Formula	Symmetry	Theory	Result
GdAlSi	I41md	r2SCAN meta-GGA	bulk modulus 90 GPa
Mg15SnTa8N24	P1	r²SCANh	calculated band gap 2.16 eV